Simulation summary

Task: estimate the r2SCAN result for an O atom (bonded to 1 In, 1 Ga and 1 Zn; 3.41 Å from the defect) at interstitial H (charge -1; as H on metal; nearest metals Ga at 1.6 Å, Zn at 2.9 Å, Ga at 3.2 Å, In at 3.2 Å and Ga at 3.3 Å) in InGaZnO4 with an amorphous structure (remark: such values missed their lab check; a learned potential made the glass; usually not the lowest form at this charge).
Answer: ¹⁷O C_Q 5.18 MHz and quadrupolar asymmetry parameter ηQ 0.28